{"formula": "Y2Hf2GeSi", "sg": "P4mm", "case": "in the Y2Ti2GeSi lattice", "xc": "PBEsol", "remark": "doubtful", "basal-plane Drude plasma energy ħω_p [eV]": 3.764}
{"formula": "TiGaAl", "sg": "P4/nmm", "xc": "r2SCAN", "remark": "doubtful", "basal-plane Drude plasma energy ħω_p [eV]": 3.255}
{"formula": "MgHf2C", "sg": "R-3m", "xc": "r2SCAN", "remark": "doubtful", "basal-plane Drude plasma energy ħω_p [eV]": 4.014}
{"formula": "TiCd2", "sg": "P6/mmm", "xc": "PBEsol", "basal-plane Drude plasma energy ħω_p [eV]": 2.433, "Drude ħω_p (c-axis component) [eV]": 5.528, "ρ0λ averaged over transport directions [10⁻¹⁶ Ω m²]": 11.18, "bulk resistivity × MFP, basal plane [10⁻¹⁶ Ω m²]": 24.39, "c-axis resistivity–mean free path product [10⁻¹⁶ Ω m²]": 5.368, "Poisson's ratio νH in the Hill approximation": 0.286}